[r2SCAN with half a core hole] non-crystalline In–Ga–Zn oxide with [In]:[Ga]:[Zn] = 1:2:1, O atom (neighbours Ga at 1.81 Å (which has 4 O), Ga at 1.82 Å (4 O), Zn at 1.98 Å (4 O)), no defects, quench #4, broadening = 1 eV, energy calibrated to expt. ZnO peak (remark: not checked against measurements; a learned potential made the glass): O K-edge absorption cross section at the 1st of 2 peaks = 1.54 Mb, O K-edge absorption cross section at the 2nd of 2 peaks = 0.86 Mb
[B3LYP-D4/C-PCM] the second transition state in the aqueous cleavage of the Si-Cl bond of Si(OSiH3)(OH)2-Cl (a cluster model of SiO2 with leftover Cl) by HF, 3 further explicit waters, etchant at 1 mol/L, associative path; at this point: Si-Cl breaks: Si–Cl distance to the leaving group = 2.601 Å, magnitude of the unstable-mode frequency = 78 cm-1
[r²SCAN] monoclinic HfO2 [P21/c], In on Hf's site next to N on O's site, charge +3, at a 3-fold site of O, C1 symmetry, atom: the defect's N, with 2 O and 2 Hf as neighbours: largest wavenumber from the one-atom partial Hessian (rest of the lattice frozen) = 907 cm-1, Einstein-oscillator wavenumber ν̃_E for one atom vibrating along its second-stiffest axis in an otherwise rigid lattice = 744 cm-1, ν̃_E (softest axis, all other atoms fixed) = 316 cm-1
[HSE06 on r2SCAN geometries] amorphous InGaZnO4 of low density (5.24 g/cm³), Ga atom (bonded to 4 O at 1.81 to 1.88 Å), defect-free, quenched sample 8 (remark: such values missed their lab check; a learned potential made the glass): C_Q(⁷¹Ga) = 16.7 MHz
[PBEsol + Boltzmann transport with a constant relaxation time] SrAu3Ge [P4/nmm], r2SCAN-relaxed structure (remark: the same calculation in r2SCAN missed its lab check on Hall coefficients for a constant mean free path): normal Hall coefficient at 295 K (low field along a, negative for n-type conduction) = -1.87 ×10⁻¹⁰ m³/C, low-field ordinary RH (295 K, H ∥ c) = -2.32 ×10⁻¹⁰ m³/C, 295 K ordinary Hall coeff. (low field, avg. over directions, − for electrons, + for holes) = -2.02 ×10⁻¹⁰ m³/C
[r²SCAN] gallium nitride (GaN) [F-43m], Mn on Ga's site at the intrinsic stacking fault on (111), defect charge of -1: Bader charge of Mn at the site nearest the fault plane = 1.31 e, nearest-neighbour distance of Mn at the site closest to the fault plane = 2.057 Å, Bader charge on Mn in the bulk-like region far from the fault = 1.30 e, nearest-neighbor distance of Mn far from the fault = 2.055 Å
[ωB97M-V//ωB97X-D3(BJ)] gas-phase dissociation SiCl3(OPh)⁻ → SiCl2(OPh)⁻ + Cl (remark: not checked against measurements): dissociation energy at 0 K = 2.47 eV
[a collision-limit estimate on CCSD(T)//PBE0-D3(BJ) with Lindemann falloff] the gas-phase reaction TaF3 → TaF2 + F (remark: not checked against measurements; a ground state's spin is unsure; the products need a change of spin): log10 of the upper-bound first-order rate constant (s⁻¹) at 300 °C under 100 Pa of N2 = -43.3
[r2SCAN+rVV10] CO over fluorinated c-Y2O3(111) (bixbyite, 3.1 F_br per nm²), molecular adsorption, coverage 0.52 nm⁻² (remark: not checked against measurements): electronic adsorption energy ΔE_ads, exothermic negative = -0.44 eV
[r2SCAN-D4//ωB97X-D3(BJ)] gas-phase abstraction Ru(C2H5)Cp(CO)2 + NH2 → Ru(CH3CH)Cp(CO)2 + NH3 (remark: the same calculation in ωB97M-V missed its lab check on activation energies): activation enthalpy ΔH‡ at 298 K for the doublet pathway from isolated reactants = -14.5 kJ mol⁻¹
[r²SCAN] non-crystalline In–Ga–Zn oxide with [In]:[Ga]:[Zn] = 2:2:1, In atom (bonded to 5 O; 3.47 Å from the defect) at interstitial H (charge -1; as a hydroxyl; nearest metals Ga at 2.4 Å, In at 2.4 Å, Zn at 2.5 Å, Zn at 2.7 Å and In at 3.1 Å) (remark: not checked against measurements; a learned potential made the glass; metals trap two of the electrons, and in HSE06 such forms are almost never as stable as charge +1; includes a lasting rearrangement of the glass; without the cell's charged background, about 0.2 eV higher per unit of positive charge; with the core hole its sign may differ): initial-state In 1s core-level shift (CLS) from the mean In binding energy in the defect-free film = -0.45 eV, initial-state In 1s core-level binding energy shift relative to the same atom in the defect-free structure = -0.41 eV
[optB88-vdW//r2SCAN+rVV10] bare cobalt(0001), bis(cyclopentadienyl)cobalt adsorbed on a full inhibitor layer of aniline (bound by aniline → C6H6N* + ½ H2; 2.0 per nm²), slab cell with a surface area of 1.47 nm² (remark: not checked against measurements; its electronic state is in doubt; the inhibitors move aside, over an unknown barrier): adsorption energy for molecular (undissociated) adsorption, negative if favorable = -1.15 eV
[DD-RSH-CAM] rutile magnesium fluoride, phosphorus substitutional on fluorine: nearest-neighbor P-F distance (charge state +1) = 1.70 Å, displacement of P from the lattice site in charge state +1 = 0.89 Å, nearest-neighbor P-Mg distance (charge state 0) = 2.31 Å, displacement of P from the lattice site in charge state 0 = 0.18 Å, nearest-neighbor P-Mg distance (charge state -1) = 2.27 Å, displacement of P from the lattice site in charge state -1 = 0.19 Å
[harmonic transition-state theory on RPBE//rev-vdW-DF2] loss of one H atom from adsorbed AlHI to the Cu(111) surface, leaving AlI* and H* (remark: an adsorbate has partly split): log10 of the rate constant of the forward reaction in s⁻¹ at 200 °C = 13.0, log10 of the rate constant of the forward reaction in s⁻¹ at 300 °C = 13.0, log10 of the rate constant of the forward reaction in s⁻¹ at 400 °C = 13.0
[a collision-limit estimate on ωB97M(2)//PBE0-D3(BJ)] gas-phase reaction V(OSiMe3)4 → V(OSiMe3)3 + OSiMe3 (remark: not checked against measurements): log10 of the upper limit to the high-pressure-limit rate constant (s⁻¹) at 200 °C = -24.9, log10 of the upper limit to the high-pressure-limit rate constant (s⁻¹) at 300 °C = -16.7, log10 of the upper limit to the high-pressure-limit rate constant (s⁻¹) at 400 °C = -11.0
[r²SCAN] wurtzite aluminum nitride [P63mc], hydrogen–gallium defect pair (H_{i}–Ga_{Al}), charge -1, atom: Ga with 4 N at 1.94 to 1.96 Å, part of the defect: QTAIM atomic charge of Ga in the ground state = 1.59 e
[PBEsol on HSE06 geometries] zinc-blende SiGe [F-43m], vacancy of Si, an ordered alloy, charge +1, spin 1/2, about C3v symmetry, nucleus: Ge with 3 Si at 2.41 Å, with the most spin (remark: sensitive to the k-mesh; rough, as it's sensitive to the k-mesh; the isotropic part lacks core polarization): ⁷³Ge isotropic HF parameter a = -145 MHz, ⁷³Ge axial hyperfine parameter b (defined by A∥ = a + 2b) = -13.6 MHz
[LAK + Boltzmann transport with a constant relaxation time] rock-salt tin monophosphide [Fm-3m], r2SCAN-relaxed structure (remark: the same calculation in r2SCAN missed its lab check on Hall coefficients for a constant mean free path): ordinary RH at 295 K (low-field limit, negative if electron-like) = -2.06 ×10⁻¹⁰ m³/C
[PBE0-D3(BJ)//ωB97X-D3(BJ)] gas-phase dissociation GaMe2Cl → GaMe2 + Cl (remark: not checked against measurements): BDE at 0 K = 4.66 eV
[r²SCAN] non-crystalline In–Ga–Zn oxide with [In]:[Ga]:[Zn] = 5:1:6, In atom (bonded to 4 O; to 5 O without the defect; 3.24 Å from the defect) at an O vacancy (charge +2; the missing O was bonded to 3 In; nearest metals In at 2.3 Å, In at 2.5 Å, In at 3.0 Å, In at 3.2 Å and In at 3.3 Å) (remark: such values missed their lab check, which had only other elements; a learned potential made the glass; includes a lasting rearrangement of the glass): nuclear quadrupole interaction constant C_Q(¹¹⁵In) = -177 MHz, asymmetry parameter of the nuclear quadrupole interaction = 0.89
[optB88-vdW//r2SCAN+rVV10] methylated amorphous SiO2 with 2.8 × 10¹⁴ Si-CH3/cm² and 1.4 × 10¹⁴ OH/cm² (SiOCH model), reaction OH* + OctPO3H2 → C8H18O3P* + H2O (OctPO3H2 = octylphosphonic acid), slab cell with a surface area of 2.90 nm² (remark: not checked against measurements; one patch of a glass that a learned potential made; the slab may have a lower form): ΔEr for forming the adsorbed products from the non-interacting reactants = -1.22 eV, reaction energy from the separated reactants to the separated products = -0.69 eV, desorption energy of the gaseous by-product = 0.52 eV
[r²SCAN] non-crystalline In–Ga–Zn oxide with [In]:[Ga]:[Zn] = 2:1:3, O atom (bonded to 1 In, 1 Ga and 2 Zn at 1.84 to 2.19 Å) (the higher in coupling of 2 such), undefected host, quenched structure no. 2 (remark: such values missed their lab check; a learned potential made the glass): ¹⁷O C_Q = 2.11 MHz, asymmetry parameter of the nuclear quadrupole interaction = 0.34
[r2SCAN+rVV10//rev-vdW-DF2] Mo((CH3)3CNH)(NH) adsorbed on Mo/N-terminated β-Mo2N(001) (remark: the same calculation in rev-vdW-DF2 missed its lab check): formation energy (reference phases: Mo(s), CH4(g), NH3(g), H2(g)) = 1.54 eV
[GGA-PBEsol] wurtzite AlN containing 16.7 at.% dysprosium relative to total cations, zero stress, single Al40Dy8N48 SQS, homogeneous polarization switching via the nonpolar h-BN-like phase (remark: the same calculation in r2SCAN+rVV10 missed its lab check; real films switch at far lower fields): intrinsic Ec from the steepest slope of the path (forward) = 23.9 MV/cm, Ec,int from the path's maximum slope, backward direction = 23.7 MV/cm
[DFT-LDA] AbC CbA-stacked bilayer HfS2 with antiparallel layer orientation, P = 2 GPa along the layer normal, ABC notation starting at the bottom, uppercase for anion sites (remark: not checked against measurements): energy (enthalpy) measured from the AbC AcB registry = 108.24 meV per unit cell, perpendicular distance between facing atomic planes of neighbouring layers = 3.126 Å
[r²SCAN] CuAl2 [I4/mcm], C-O pair (interstitial C and interstitial O), θ phase structure, 96-site supercell, 2.75 Å apart, sharing 2 host neighbours, C beside 4 Al, O beside 4 Al (remark: not checked against measurements; may not be converged with the k-mesh): Eb (positive if bound) = -0.059 eV
[HSE06 on r2SCAN geometries] amorphous Ga-Zn oxide (Ga:Zn = 5:1), Ga atom (neighbours O at 1.80, 1.83, 1.88 and 1.89 Å; nearest metal Ga at 3.07 Å; 4.41 Å from the defect) at an O vacancy holding one H (charge 0; as H on metal; the missing O was bonded to 3 Ga; nearest metals Ga at 1.6 Å, Ga at 1.7 Å, Ga at 1.9 Å, Zn at 3.2 Å and Ga at 3.3 Å) (remark: not checked against measurements; a learned potential made the glass; this method's Ga and In couplings were 30 to 70% too small in two measured radicals; the isotropic part lacks core polarization; this form is never the stable one in HSE06): ⁶⁹Ga Fermi-contact hyperfine constant = 185 MHz, ⁶⁹Ga hyperfine tensor eigenvalue closest to zero = 177 MHz, ⁶⁹Ga hyperfine tensor eigenvalue of second-largest magnitude = 177 MHz, principal ⁶⁹Ga HFCC (largest in magnitude) = 201 MHz
[DD-RSH-CAM] zinc-blende ZnTe, antimony substitutional on zinc: FWHM at room temperature of the luminescence from hole capture by a centre of charge 0 = 0.33 eV
[r2SCAN-D4/SMD//B3LYP-D4 with 12 explicit outer waters] complexation reaction [TiO(OH)4]²⁻ + H4SiO4 = [Ti(H3SiO4)(OH)5]²⁻ in water, ligand, in any protonation state: silicate (remark: not checked against measurements, and ωB97M-V/SMD's mean absolute error on binding constants is 1.8 log units): log10(Keq) at T = 25 °C = 3.7
[rev-vdW-DF2] loss of one H atom from adsorbed CH3CH2CH2CH to the Ir(211) surface, leaving CH3CH2CH2C* and H*: dTS(C-H), breaking bond = 1.41 Å, transition-state imaginary-mode wavenumber with immobile slab atoms, sign dropped = 592 cm-1, net QTAIM charge on the adsorbate in the transition state = -0.13 e, E_ZPE(TS) − E_ZPE(IS) = -0.12 eV
[HSE06 on r2SCAN geometries] amorphous In-Ga-Zn oxide (In:Ga:Zn = 4:2:3), H atom (of a hydroxyl; nearest O at 1.008 and 1.60 Å; its O has Ga at 2.11 Å (which has 6 O), In at 2.18 Å (6 O), In at 2.51 Å (6 O)) at interstitial H (charge +1; as a hydroxyl; nearest metals Ga at 2.5 Å, In at 2.5 Å, In at 2.6 Å, Ga at 2.7 Å and In at 2.8 Å) (remark: such values missed their lab check, which had only other elements; a learned potential made the glass): C_Q(²H) = 0.174 MHz, asymmetry parameter of the nuclear quadrupole interaction = 0.08
[ωB97M-V//r2SCAN+rVV10] NO2 adsorbed on the hydroxylated α-Al2O3 (0001) surface (15.3 bridging OH nm⁻²), molecular adsorption, coverage 0.73 nm⁻² (remark: not checked against measurements): electronic adsorption energy ΔE_ads, exothermic negative = -0.31 eV